First-principles data

r²SCAN predicts that an O atom (neighbours In at 2.10 Å (which has 5 O), In at 2.13 Å (5 O), In at 2.18 Å (6 O); 2.51 Å from the defect) at interstitial H (charge -1; as H on metal; nearest metals Zn at 1.7 Å, Zn at 1.7 Å, Ga at 2.2 Å, In at 2.8 Å and In at 3.0 Å) in InGaZnO4 with an amorphous structure (remark: such values missed their lab check; a learned potential made the glass; usually not the lowest form at this charge; the sign means little, as η is near 1) has a ¹⁷O quadrupolar coupling constant C_Q of -5.60 MHz and an electric field gradient asymmetry parameter of 0.96.